First-principles data

At the PBEsol ΔSCF on HSE06 geometries level, a Si atom (bonded to 1 H at 1.48 Å and 3 Si at 2.35 to 2.36 Å; 1.0 Å into the Si from the interface) in a stack of SiO2 on Si(001) under 1.5% biaxial tension (remark: atoms' shifts narrowly missed their lab check; one small model of the interface; the frozen core made Si's shifts 12% too large in test molecules) shows a Si 2p CLS vs. mean BE inside the Si of -0.04 eV, an initial-state shift ΔE$_{B}$ of the Si 2p level relative to its mean in the interior of the silicon of -0.40 eV and a core-hole screening contribution to the Si 2p shift with respect to the average line inside the elemental silicon of 0.36 eV.